DFT results

MgAu2Zn2Ga2 (C2/m) by r²SCAN => bulk modulus K 88 GPa
CaY2Au2 (P4/mbm) by r²SCAN => bulk modulus K 68 GPa
V5Pd4Pt (P4/mmm) by r²SCAN => bulk modulus K 171 GPa
Rh2IrSn4 (C2/m) by r²SCAN => bulk modulus K 99 GPa
Sr2P4O12·6H2O (P-1) by r²SCAN => bulk modulus K 43 GPa
Mg14AgIn (P4/mmm) by r²SCAN => bulk modulus K 43 GPa
LaY4Au5 (P4/mmm) by r²SCAN => bulk modulus K 90 GPa
LaVSi3 (P6_3/mmc) by r²SCAN => bulk modulus K 97 GPa